## (101) tetragonal RhCu2Al3 surface (P4/mmm), 11.4 Å slab
r2SCAN+SOC results
E_vac − E_F: 4.4 eV

## U2Ir2Sn (P4/mbm), (100) surface, 7.6 Å film
r²SCAN results
remark: doubtful
E_vac − E_F: 3.3 eV

## (110) orthorhombic La2RhSn4 surface (Amm2), 8.1 Å slab
vdW-DF3-opt1 results
E_vac − E_F: 3.7 eV

## (001) monoclinic V8AlGe2 surface (C2/m), 11.2 Å slab
r²SCAN results
remark: doubtful: the cells may be in different spin or electronic states, so their differences needn't come from the stated change
E_vac − E_F: 3.6 eV

## (100) tetragonal SrRhGe3 surface (I4mm), 6.6 Å slab
LDA results
E_vac − E_F: 4.0 eV

## (010) orthorhombic NbCoAl surface (Pnma), 5.8 Å slab
HSEsol results
E_vac − E_F: 4.7 eV

## half-Heusler MgPdSb (F-43m), (110) surface, 15.5 Å film
rMGGAC results
E_vac − E_F: 4.4 eV

## CoNiCu3 (R3m), (11-20) surface, 6.2 Å film
r²SCAN results
E_vac − E_F: 4.4 eV

## (001) tetragonal NiGe surface (P4/nmm), 9.6 Å slab
PBEsol results
remark: doubtful: the k-mesh, or the interpolation on it, may be too coarse
E_vac − E_F: 4.6 eV

## ZrGe3, (001) thin film, ≈10 Å thick, Zr → Y substitution at the outermost Zr sites
HSE06 results
remark: doubtful: this k-mesh is coarse for a metal
E_vac − E_F: 4.0 eV

## (100) tetragonal MoAl4 surface (I4/m), 13.1 Å slab
HSE06 results
E_vac − E_F: 4.6 eV

## SbSeCl, S substituting for Cl in a sheet, 1 in 12
MS1 results
remark: doubtful
E_vac − E_F: 5.8 eV

## (11-20) hexagonal VCoSi surface (P63mc), 5.8 Å slab
PBEsol results
E_vac − E_F: 5.0 eV

## (110) tetragonal Ti3Ni5 surface (P4/mmm), 8.7 Å slab
HSE06 results
E_vac − E_F: 4.1 eV

## (100) tetragonal V5W2Cr surface (I4/mmm), 10.6 Å slab
PBEsol results
E_vac − E_F: 4.9 eV

## (100) tetragonal Cd4SnSe5 surface (I4/mmm), 6.0 Å slab
r2SCAN+rVV10 results
E_vac − E_F: 4.6 eV